DFT results

| crystal | symmetry | functional | remark | result |
|---|---|---|---|---|
| AgCuHgPbTe4 | I-4 | PET-OMat-S (machine-learned potential) | - | stiffness matrix element C44 16.63 GPa; Poisson's ratio from the Hill-averaged bulk and shear moduli 0.364; longitudinal sound speed in the polycrystalline material 2.822 km/s; polycrystalline transverse sound velocity 1.306 km/s; elastic Debye temperature θD 135.4 K |
| half-Heusler ZrPdGe | F-43m | AM05 | - | stiffness matrix element C44 75.38 GPa; Poisson's ratio from the Hill-averaged bulk and shear moduli 0.318; longitudinal sound speed in the polycrystalline material 5.296 km/s; polycrystalline transverse sound velocity 2.736 km/s; elastic Debye temperature θD 343.0 K |
| Zr2Nb5 | R-3m | SevenNet-l3i5 (machine-learned potential) | doubtful: it relaxed to a cell whose proportions differ from the given one's by over 8% | stiffness matrix element C44 30.62 GPa; Poisson's ratio from the Hill-averaged bulk and shear moduli 0.406; longitudinal sound speed in the polycrystalline material 4.670 km/s; polycrystalline transverse sound velocity 1.854 km/s; elastic Debye temperature θD 231.4 K |
| Ta4Nb2C3 | P3m1 | PET-OMAD-S (machine-learned potential) | - | stiffness matrix element C44 72.41 GPa; Poisson's ratio from the Hill-averaged bulk and shear moduli 0.309; longitudinal sound speed in the polycrystalline material 5.190 km/s; polycrystalline transverse sound velocity 2.729 km/s; elastic Debye temperature θD 380.0 K |
| PtSn2S3Se3 | P3m1 | rVV10 | - | stiffness matrix element C44 11.69 GPa; Poisson's ratio from the Hill-averaged bulk and shear moduli 0.283 |
| WAg2Cu | P4/mmm | EAM (force field) | - | stiffness matrix element C44 62.24 GPa; Poisson's ratio from the Hill-averaged bulk and shear moduli 0.379; longitudinal sound speed in the polycrystalline material 4.081 km/s; polycrystalline transverse sound velocity 1.802 km/s; elastic Debye temperature θD 239.5 K |
| Ni2AgAl3 | P4/mmm | PET-OMat-S (machine-learned potential) | - | stiffness matrix element C44 68.95 GPa; Poisson's ratio from the Hill-averaged bulk and shear moduli 0.324; longitudinal sound speed in the polycrystalline material 5.650 km/s; polycrystalline transverse sound velocity 2.886 km/s; elastic Debye temperature θD 404.4 K |
| L12 TiNi3 | - | AM05 | - | stiffness matrix element C44 130.6 GPa; Poisson's ratio from the Hill-averaged bulk and shear moduli 0.286; longitudinal sound speed in the polycrystalline material 6.548 km/s; polycrystalline transverse sound velocity 3.586 km/s; elastic Debye temperature θD 531.6 K |
| Zr4AlSiN2 | P-6m2 | PET-MAD-S 1.6 (machine-learned potential) | - | stiffness matrix element C44 121.5 GPa; Poisson's ratio from the Hill-averaged bulk and shear moduli 0.231; longitudinal sound speed in the polycrystalline material 6.733 km/s; polycrystalline transverse sound velocity 3.981 km/s; elastic Debye temperature θD 520.9 K |
| ordered In0.75Ga0.25P0.75Sb0.25 | R3m | MACE-MPA-0 (machine-learned potential) | - | stiffness matrix element C44 23.76 GPa; Poisson's ratio from the Hill-averaged bulk and shear moduli 0.312; hardness (Vickers, empirical estimate) 4.039 GPa; longitudinal sound speed in the polycrystalline material 4.527 km/s; polycrystalline transverse sound velocity 2.367 km/s; elastic Debye temperature θD 261.7 K |
| YZr2Ni2 | I4/mmm | MACE-MPA-0 (machine-learned potential) | doubtful: it relaxed to a cell whose proportions differ from the given one's by over 8% | stiffness matrix element C44 28.50 GPa; Poisson's ratio from the Hill-averaged bulk and shear moduli 0.391; longitudinal sound speed in the polycrystalline material 4.365 km/s; polycrystalline transverse sound velocity 1.847 km/s; elastic Debye temperature θD 227.9 K |
| SrAl2Ge2O8 | P-3 | rigid-ion Morse (force field) | - | stiffness matrix element C44 30.63 GPa; Poisson's ratio from the Hill-averaged bulk and shear moduli 0.299; longitudinal sound speed in the polycrystalline material 5.918 km/s; polycrystalline transverse sound velocity 3.171 km/s; elastic Debye temperature θD 433.5 K |
| CaPdPtGa2 | I-4m2 | PET-OMat-S (machine-learned potential) | - | stiffness matrix element C44 36.41 GPa; Poisson's ratio from the Hill-averaged bulk and shear moduli 0.369; longitudinal sound speed in the polycrystalline material 3.654 km/s; polycrystalline transverse sound velocity 1.665 km/s; elastic Debye temperature θD 208.9 K |
| ordered K0.5Rb0.5Au | P4/mmm | PET-OMAD-S (machine-learned potential) | - | stiffness matrix element C44 8.77 GPa; Poisson's ratio from the Hill-averaged bulk and shear moduli 0.261; longitudinal sound speed in the polycrystalline material 2.028 km/s; polycrystalline transverse sound velocity 1.153 km/s; elastic Debye temperature θD 121.4 K |
| CaLaZn2As2 | P-3m1 | PBEsol | - | stiffness matrix element C44 45.88 GPa; isotropically averaged Drude plasma energy 3.186 eV; intraband plasma frequency ωp (E ∥ ab) 3.293 eV; intraband plasma frequency ωp (E ∥ c) 2.960 eV; ⟨ρλ⟩ (orientational average) 18.14 10⁻¹⁶ Ω m²; ab-plane ρ × λ 18.42 10⁻¹⁶ Ω m² |
| Hg7Se3Te4 | R3m | PET-MAD-S 1.6 (machine-learned potential) | - | stiffness matrix element C44 9.99 GPa; Poisson's ratio from the Hill-averaged bulk and shear moduli 0.372; longitudinal sound speed in the polycrystalline material 2.699 km/s; polycrystalline transverse sound velocity 1.219 km/s; elastic Debye temperature θD 127.6 K |
| Ti2AgAl8 | P4/mmm | EAM (force field) | - | stiffness matrix element C44 32.49 GPa; Poisson's ratio from the Hill-averaged bulk and shear moduli 0.342; longitudinal sound speed in the polycrystalline material 5.454 km/s; polycrystalline transverse sound velocity 2.670 km/s; elastic Debye temperature θD 341.3 K |
| RbLiCdS2 | I-4m2 | PET-OMat-S (machine-learned potential) | - | stiffness matrix element C44 5.10 GPa; Poisson's ratio from the Hill-averaged bulk and shear moduli 0.310; longitudinal sound speed in the polycrystalline material 3.360 km/s; polycrystalline transverse sound velocity 1.764 km/s; elastic Debye temperature θD 200.6 K |
| Hg2SnSiAs4 | I-4 | PBEsol | - | stiffness matrix element C44 36.35 GPa; Poisson's ratio from the Hill-averaged bulk and shear moduli 0.307; longitudinal sound speed in the polycrystalline material 3.764 km/s; polycrystalline transverse sound velocity 1.986 km/s; elastic Debye temperature θD 223.4 K |
| In4Al3N7 | R3m | PET-MAD-S 1.6 (machine-learned potential) | - | stiffness matrix element C44 60.28 GPa; Poisson's ratio from the Hill-averaged bulk and shear moduli 0.302; hardness (Vickers, empirical estimate) 11.24 GPa; longitudinal sound speed in the polycrystalline material 6.791 km/s; polycrystalline transverse sound velocity 3.616 km/s; elastic Debye temperature θD 507.6 K |
| In2SnS | I-42d | r2SCAN | - | stiffness matrix element C44 24.84 GPa; Poisson's ratio from the Hill-averaged bulk and shear moduli 0.321; longitudinal sound speed in the polycrystalline material 3.641 km/s; polycrystalline transverse sound velocity 1.871 km/s; elastic Debye temperature θD 198.4 K |
| Ga2AlAsSb2 | P3m1 | PET-OMat-S (machine-learned potential) | - | stiffness matrix element C44 26.49 GPa; Poisson's ratio from the Hill-averaged bulk and shear moduli 0.248; hardness (Vickers, empirical estimate) 4.487 GPa; longitudinal sound speed in the polycrystalline material 4.310 km/s; polycrystalline transverse sound velocity 2.494 km/s; elastic Debye temperature θD 271.1 K |
| YNiGa | P63/mmc | PET-OMat-S (machine-learned potential) | - | stiffness matrix element C44 36.21 GPa; Poisson's ratio from the Hill-averaged bulk and shear moduli 0.341; longitudinal sound speed in the polycrystalline material 4.468 km/s; polycrystalline transverse sound velocity 2.196 km/s; elastic Debye temperature θD 277.2 K |
| Y2Ga2Se | R-3m | PBEsol | - | stiffness matrix element C44 61.34 GPa; isotropically averaged Drude plasma energy 2.969 eV; intraband plasma frequency ωp (E ∥ ab) 2.715 eV; intraband plasma frequency ωp (E ∥ c) 3.422 eV; ⟨ρλ⟩ (orientational average) 31.54 10⁻¹⁶ Ω m²; ab-plane ρ × λ 38.20 10⁻¹⁶ Ω m² |